Simulation summary

CuPt-ordered GaAlAs2 in R3m, (11-20) surface, 8.1 Å film by r²SCAN → mean distance to the nearest neighbour 2.432 Å, distance between the film's outermost nuclei 6.509 Å, shortest distance between two atoms 2.419 Å